DFT results

5-layer stack of WS2 in AbA CaC AbA CaC AcA stacking, stacking listed bottom to top, anions in uppercase by HSE06-D3(BJ) on r²SCAN+rVV10 geometries (remark: not checked against measurements) → Δφ (electrostatic potential in vacuum, above minus below) 48.4 mV, P_2D (out of plane, positive upward) 0.429 pC/m